crystal	symmetry	theory	remark	enthalpy of formation [eV/atom]	measured
calcium titanate	R-3	DFT (LDA)	doubtful: it includes the strain energy of another functional's geometry	-3.53	CaTiO3 (Pnma): formation enthalpy -1660.6 kJ/mol (298 K)